Computed values

1. (010)-oriented PdNiGe2 surface in Pmn21, 11.2-Å-thick slab: DFT-PBE workfunction 4.29 eV